First-principles data

Formula & Case & Theory & Remark & Mean length of the stretching bonds [Å] & Cartesian force constant between the bond's two atoms (along the bond) [eV/Å²] & Share of the named motion in the band [%] \\
\hline
OH-terminated amorphous SiO$_{2}$ (4.1 OH nm⁻²) & band of the Si-O stretch of OH bonded to Si (mixed with the motion of the slab's own bonds; the lower in wavenumber of 2 such; one mode per cell) at the reacting site before the step O-H* + O-HfI3* → (O)2HfI2* + HI (earlier: HfI4 binds at O-H and loses I as HI), 1.5 nm² per periodic cell & r2SCAN+rVV10 & one small patch, and a learned potential made the glass & 1.615 & 28.7 & 66 \\